Computed values

Compound; Space group; Functional; Atomic volume [Å³ per atom]
C12Cl8N4S2; C2/m; r2SCAN+D3(BJ); 16.7